{"formula": "Si(100)-2×1 fully covered by Br-Si-Si-Br dimers", "case": "one impact of a neutral 50 eV Ar atom, vertical incidence, aimed 0.1 Å from the highest Si, line passing 0.77 Å from an Br at z = +2.1 Å and 0.10 Å from an Si at z = 0 (z up from the top), slab 0 K", "xc": "r2SCAN molecular dynamics", "remark": "not checked against measurements; one trajectory, not a mean", "rotational and vibrational kinetic energy of the SiBr ejected from the front (as it comes clear) [eV]": 0.68}
{"formula": "aqueous cleavage of the Si-H bond of Si-H on the dimer of a nine-atom cage cut from Si(100) and capped with H (a cluster model of silicon) by HF2⁻ with NH4⁺", "case": "3 extra explicit H2O, [preassociated etchant] = 1 M, associative mechanism", "xc": "r2SCAN-D4/SMD//B3LYP-D4", "remark": "this method missed its lab check; the vibrations don't confirm a saddle", "free energy of TS1 with respect to the isolated reactants at 25 °C (Si–F formation with 2 H transfers) [kJ mol⁻¹]": 87.3}
{"formula": "monoclinic HfO2", "sg": "P21/c", "case": "La on Hf's site next to W on Hf's site, charge 0, spin 1/2, about C1 symmetry, nucleus: O with 3 Hf at 2.09 to 2.39 Å, 1 W at 2.17 Å and 1 O at 2.32 Å, 2.17 Å from the atom with the most spin", "xc": "hybrid DFT (HSE06)", "remark": "the sign means little, as η is near 1", "¹⁷O C_Q [MHz]": -2.47, "asymmetry of the EFG tensor": 0.90}
{"formula": "tantalum disilicide", "sg": "P6_222, no. 180", "case": "freestanding 1.61-nm-thick (10-10)-oriented thin film, 23-layer slab, Si-terminated on both sides, outermost Si–Si interlayer spacing 0.66 Å before relaxation, transport along [1-210] at 300 K", "xc": "PBEsol + non-self-consistent spin-orbit coupling on rescaled r2SCAN geometries", "remark": "not checked against measurements", "Sharvin conductance per width G_Sh/W at a Fermi-level offset of -0.2 eV [G₀/nm]": 4.25, "Sharvin conductance per width G_Sh/W at a Fermi-level offset of -0.1 eV [G₀/nm]": 4.54, "Sharvin conductance per width G_Sh/W at a Fermi-level offset of +0.1 eV [G₀/nm]": 4.68, "Sharvin conductance per width G_Sh/W at a Fermi-level offset of +0.2 eV [G₀/nm]": 4.21}